Computed values

At the PBEsol level, Rb$_{2}$CuAgHfTe$_{4}$ in C222 (at p = 2 GPa) shows a volume of 30 Å³ per atom.
According to HSE06, Au2CdGeTe4 in Amm2 has a density of states within about 0.2 eV of the Fermi level of 0.279 states/eV per atom.
According to r2SCAN, Ga$_{2}$AlAs$_{3}$ in Cm has a formation energy of -0.5 eV per atom.
At the LAK level, N (nitrogen) in Immm (at p = 1.5 GPa) shows a mean electron effective mass of 1.76 electron masses.
At the MACE-MPA-0 (machine-learned potential) level, MgCdCu4P4 in C2/m shows a lowest optical phonon at the zone centre (negative if imaginary) of 44.20 cm⁻¹.
At the GLLB-SC level, chalcopyrite CuAlS2 in I-42d shows a calculated smallest direct gap of 3.834 eV. As measured, CuAlS2 (I-42d) has a band gap of 3.49 eV (chalcopyrite, 300 K, direct, electroreflectance).
According to HSE06, IrCoNi$_{4}$Al$_{6}$ in I4mm has a volume of 12 Å³ per atom.
According to revTPSS, AgTi$_{7}$ in Fm$\bar{3}$m (remark: doubtful: it includes the strain energy of another functional's geometry) has a formation energy of 0.1 eV per atom.